First-principles data

Task: estimate the DFT-r2SCAN result for BaGaN (barium gallium nitride) (C2/m).
Answer: plasma frequency 2.46 eV, rms Fermi velocity 4.79 ×10⁵ m/s, resistivity times mean free path 42.0 ×10⁻¹⁶ Ω m², lowest plasma frequency 0.89 eV, highest plasma frequency 3.18 eV and resistivity times mean free path along best axis 26.0 ×10⁻¹⁶ Ω m²

Task: estimate the DFT-r2SCAN result for Ca2La (C2/m).
Answer: plasma frequency 1.14 eV, rms Fermi velocity 1.62 ×10⁵ m/s, resistivity times mean free path 67.8 ×10⁻¹⁶ Ω m², lowest plasma frequency 0.80 eV, highest plasma frequency 1.33 eV and resistivity times mean free path along best axis 52.9 ×10⁻¹⁶ Ω m²

Task: estimate the DFT-r2SCAN result for SrLaPt2Ga2 (P-3m1).
Answer: plasma frequency 4.62 eV, rms Fermi velocity 5.62 ×10⁵ m/s, resistivity times mean free path 14.2 ×10⁻¹⁶ Ω m², lowest plasma frequency 3.51 eV, highest plasma frequency 5.08 eV and resistivity times mean free path along best axis 12.6 ×10⁻¹⁶ Ω m²

Task: estimate the DFT-r2SCAN result for B2 MnRh.
Answer: plasma frequency 3.88 eV, rms Fermi velocity 3.07 ×10⁵ m/s and resistivity times mean free path 11.3 ×10⁻¹⁶ Ω m²

Task: estimate the r²SCAN+U result for RbPu2F8 (C2/m).
Answer: plasma frequency 0.21 eV, rms Fermi velocity 0.19 ×10⁵ m/s, resistivity times mean free path 220 ×10⁻¹⁶ Ω m², lowest plasma frequency 0.15 eV, highest plasma frequency 0.27 eV and resistivity times mean free path along best axis 147 ×10⁻¹⁶ Ω m²

Q: What does DFT-r2SCAN give for NbMnP (niobium manganese phosphide) (P-62m)?
A: The plasma frequency is 2.44 eV, the rms Fermi velocity is 2.66 ×10⁵ m/s, the resistivity times mean free path is 23.6 ×10⁻¹⁶ Ω m², the lowest plasma frequency is 2.21 eV, the highest plasma frequency is 2.84 eV and the resistivity times mean free path along best axis is 17.6 ×10⁻¹⁶ Ω m².

Q: What does DFT-r2SCAN give for CoNiAs (cobalt nickel arsenide) (P4/nmm)?
A: The plasma frequency is 2.43 eV, the rms Fermi velocity is 3.27 ×10⁵ m/s, the resistivity times mean free path is 28.1 ×10⁻¹⁶ Ω m², the lowest plasma frequency is 2.35 eV, the highest plasma frequency is 2.47 eV and the resistivity times mean free path along best axis is 27.5 ×10⁻¹⁶ Ω m².

Task: estimate the DFT-r2SCAN result for the La-Pd-Zn compound La<sub>2</sub>Pd<sub>5</sub>Zn<sub>3</sub> (Ibam).
Answer: plasma frequency 3.04 eV, rms Fermi velocity 3.79 ×10⁵ m/s, resistivity times mean free path 21.9 ×10⁻¹⁶ Ω m², lowest plasma frequency 2.50 eV, highest plasma frequency 3.49 eV and resistivity times mean free path along best axis 18.3 ×10⁻¹⁶ Ω m²

Q: What does DFT-r2SCAN give for the Pt-Cr-Al compound Pt<sub>2</sub>CrAl (P4/mmm)?
A: The plasma frequency is 1.57 eV, the rms Fermi velocity is 2.31 ×10⁵ m/s, the resistivity times mean free path is 54.3 ×10⁻¹⁶ Ω m², the lowest plasma frequency is 1.54 eV, the highest plasma frequency is 1.61 eV and the resistivity times mean free path along best axis is 53.6 ×10⁻¹⁶ Ω m².

Q: What does DFT-r2SCAN give for HfMn<sub>2</sub>Si<sub>2</sub> (hafnium manganese silicide) (I4/mmm)?
A: The plasma frequency is 4.31 eV, the rms Fermi velocity is 5.11 ×10⁵ m/s, the resistivity times mean free path is 14.8 ×10⁻¹⁶ Ω m², the lowest plasma frequency is 3.84 eV, the highest plasma frequency is 5.12 eV and the resistivity times mean free path along best axis is 11.9 ×10⁻¹⁶ Ω m².

Q: What does DFT-r2SCAN give for the Sc-Ti-Zn compound Sc<sub>2</sub>TiZn<sub>6</sub> (P6/mmm)?
A: The plasma frequency is 4.50 eV, the rms Fermi velocity is 4.83 ×10⁵ m/s, the resistivity times mean free path is 12.7 ×10⁻¹⁶ Ω m², the lowest plasma frequency is 3.66 eV, the highest plasma frequency is 5.82 eV and the resistivity times mean free path along best axis is 7.91 ×10⁻¹⁶ Ω m².

Task: estimate the DFT-r2SCAN result for CaIn2Ga (I4/mmm).
Answer: plasma frequency 6.24 eV, rms Fermi velocity 9.01 ×10⁵ m/s, resistivity times mean free path 12.3 ×10⁻¹⁶ Ω m², lowest plasma frequency 5.27 eV, highest plasma frequency 6.67 eV and resistivity times mean free path along best axis 11.3 ×10⁻¹⁶ Ω m²